First-principles data

compound & symmetry & method & shear modulus [GPa] & Young's modulus [GPa] \\
\hline
MgAgAu & P3m1 & r2SCAN & 18.8 & 53 \\
niobium monoxide & Pm-3m, #221 & PBE & 149 & 371 \\
LaAuSn & P-6m2, #187 & r2SCAN & 39 & 99 \\
LuTc2 Laves phase & - & r2SCAN & 25 & 72 \\
vanadium(III) oxyfluoride & Fddd, #70 & PBE & 50 & 136 \\
LiAlB4 & P6/mmm, #191 & r2SCAN & 114 & 267 \\
Mg2Au & Pnma, #62 & PBE & 23 & 60 \\
Re2CoB2 & Immm, #71 & r2SCAN & 172.2 & 449 \\